Task: estimate the r²SCAN result for a freestanding 1.05-nm-thick (100)-oriented thin film of OsAl (Pm3̄m) (thickness 7 atomic layers, two Al-terminated surfaces, T = 300 K, I ∥ [010]) (remark: not checked against measurements).
Answer: ballistic conductance per unit width G/W 12.2 G₀/nm, ballistic electrical conductance divided by cross-section area 0.902 ×10¹⁵ S/m², ballistic conductance per unit area relative to bulk 0.718 and conductivity ratio σ/σ_bulk assuming equal, constant relaxation times 0.541

Task: estimate the rev-vdW-DF2 on r2SCAN+rVV10 geometries result for the reaction Zr-O + H2 → Zr-H + H-O of one molecule with one Zr-O bond in non-crystalline Zr₂Al₂O₇ (single representative site, r(Zr–O) = 2.17 Å, 7 O on the attacked Zr, 1 Al + 2 Zr on the leaving O, angles to the bond 97°/107°) (remark: barely checked against measurements; a learned potential made the glass; other bonds change too; probably about 0.2 eV too low, to judge by coupled cluster on molecules; the search is unsure in glasses with a metal; the attacked bond doesn't fully break).
Answer: relative TS energy ΔETS (w.r.t. the gas-phase reactant and guest-free glass) 2.31 eV and Ea (from the molecule's lowest state next to the bond) 1.71 eV